{"formula": "tetragonal Cr2 N2 Ta1 W1", "sg": "P4mm", "xc": "PET-OMat-S (machine-learned potential)", "lowest zone-center optical phonon frequency (negative if imaginary) [cm^-1]": 98.03}
{"formula": "cubic Ag1 Al1 Li2", "sg": "F-43m", "case": "using the Li2AgSn cell parameters", "xc": "PET-OMat-S (machine-learned potential)", "lowest zone-center optical phonon frequency (negative if imaginary) [cm^-1]": 121.1}
{"formula": "Se3 Te1 W2", "case": "2D sheet", "xc": "optB88-vdW", "lowest zone-center optical phonon frequency (negative if imaginary) [cm^-1]": 86.16}
{"formula": "ferroelectric LiNbO3", "sg": "R3c", "case": "6 GPa", "xc": "DFT (PBEsol)", "lowest zone-center optical phonon frequency (negative if imaginary) [cm^-1]": 160.1}
{"formula": "Se2 Sn1", "case": "2D sheet, using the SnS2 cell parameters", "xc": "rev-vdW-DF2", "lowest zone-center optical phonon frequency (negative if imaginary) [cm^-1]": 106.0}
{"formula": "ScNbSn4", "sg": "I422", "xc": "MACE-MPA-0 (machine-learned potential)", "lowest zone-center optical phonon frequency (negative if imaginary) [cm^-1]": 51.37}
{"formula": "tetragonal Ba3 P2 Te1 Zn1", "sg": "P4/mmm", "xc": "MACE-MPA-0 (machine-learned potential)", "lowest zone-center optical phonon frequency (negative if imaginary) [cm^-1]": 38.29}
{"formula": "4H-Au", "sg": "P63/mmc", "xc": "PET-OMat-S (machine-learned potential)", "lowest zone-center optical phonon frequency (negative if imaginary) [cm^-1]": 20.34}
{"formula": "orthorhombic Bi1 F4 In1", "sg": "Cmmm", "xc": "DFT (PBEsol)", "lowest zone-center optical phonon frequency (negative if imaginary) [cm^-1]": -63.61}
{"formula": "tetragonal C1 Mo1 Si1", "sg": "I4mm", "case": "(001)-plane biaxial strain: -1.6%", "xc": "DFT (PBEsol)", "lowest zone-center optical phonon frequency (negative if imaginary) [cm^-1]": 80.84}
{"formula": "rhombohedral Cl1 H1 Li2", "sg": "R-3m", "xc": "DFT (PBEsol)", "lowest zone-center optical phonon frequency (negative if imaginary) [cm^-1]": 219.4, "mean high-frequency relative permittivity": 3.509}
{"formula": "orthorhombic Ag1 Cu5 Ni1 Pt1", "sg": "Pmm2", "xc": "EAM (force field)", "lowest zone-center optical phonon frequency (negative if imaginary) [cm^-1]": 90.46}